With HSE06, we obtain for Hf3SnO8 in P-43m an average volume per atom of 10.9 Å³ per atom. Calculations on the (0 1 0) surface of orthorhombic AlV$_3$ in Cmmm (film thickness 8.5 Å) with LDA yield an E$_{vac}$ − E$_F$ of 4.77 eV. With r²SCAN, we obtain for tetragonal Zn$_3$PdRh$_2$ in P4/mmm a ΔE$_f$ of -0.52 eV/atom. Calculations on orthorhombic CrCuCoS$_4$ in P222 with rVV10 yield an enthalpy of mixing ΔH$_{mix}$ from the P$\bar{4}$2m end members Cu$_2$CrS$_4$ and Co$_2$CrS$_4$ of 6.681 meV per atom and a Poisson's ratio (Hill) of 0.299. With LDA, we obtain for the (1 1 0) surface of tetragonal WTa$_5$ in P4/mmm (film thickness 4.6 Å) (remark: doubtful: it includes the strain energy of another functional's geometry) a surface energy σ of 3.06 J/m2. Calculations on the (1 1 0) surface of tetragonal Al$_2$AsBi in I$\bar{4}$2d (film thickness 10.6 Å) with HSE06 yield a calculated E$_g$^dir of 1.470 eV. With PET-OMat-S (machine-learned potential), we obtain for the point defect $\mathrm{Ba_{Rb}}$ in tetragonal HgNaRb$_2$F$_6$ in I4/m (1 in every 6 substituted) a substitution energy E$_{sub}$ of -5.20 eV. With PBEsol, we obtain for Rb2ZnP2Se6 in P-1 a length of lattice vector a of 7.351 Å, a cell length b of 7.849 Å and a unit-cell edge length c of 12.43 Å. With Stillinger-Weber (force field), we obtain for Cd3Se2Te in I-4m2 an average volume per atom of 29.7 Å³ per atom. Calculations on the point defect $\mathrm{Cu_{Au}}^{0}$ (11-fold site) in orthorhombic Cu$_2$AgAu$_4$ in Pbam (28-atom supercell, referenced to the pure elements) with PBEsol yield a formation energy of 0.36 eV. Calculations on the point defect $\mathrm{Pd_{Ca}}$ (10-fold site) in orthorhombic Ca$_3$SiO in Imma (1 in every 18 substituted) with vdW-DF3-opt1 (remark: doubtful: it includes the strain energy of another functional's geometry) yield a substitution energy E$_{sub}$ of 1.84 eV. Calculations on In substituting for Pd in Hf4PdGa in P4/mcc (1 in 4) with HSE06 (remark: doubtful: it includes the strain energy of another functional's geometry) yield a substitution energy E$_{sub}$ of 1.45 eV. With PBEsol, we obtain for the (11$\bar{2}$0) surface of trigonal AlW$_2$ in P$\bar{3}$m1 (film thickness 8.9 Å) an electronic density of states near the Fermi level (within about 0.2 eV) of 0.718 states/eV per atom. With HSE06, we obtain for the (1 1 0) surface of tetragonal Ga$_4$CuY$_5$ in P4/mmm (film thickness 9.8 Å) a calculated band gap of 0.00 eV. With PBEsol, we obtain for the (0 1 0) surface of orthorhombic MgBaS$_2$ in Pmmn (film thickness 12.5 Å) a surface energy σ of 0.53 J/m2. With HSEsol, we obtain for Ba2La2Co4O11 in Pmmm a largest atomic spin magnetic moment of 2.041 μ_B.